HfS<sub>4</sub>Zr (#10) (+2% biaxial strain in the (100) plane) was studied in DFT-PBE, where its hole effective mass (harmonic mean over directions) equals 0.671 m₀.